{"formula": "gaseous GeEt⁻", "case": "triplet, anion of: ethylgermanium", "xc": "PBE0-D3(BJ)//ωB97X-D3(BJ)", "remark": "the singlet is spin-contaminated, so the true gap is probably about twice this", "singlet energy relative to the triplet (without ZPE) [eV]": 0.23}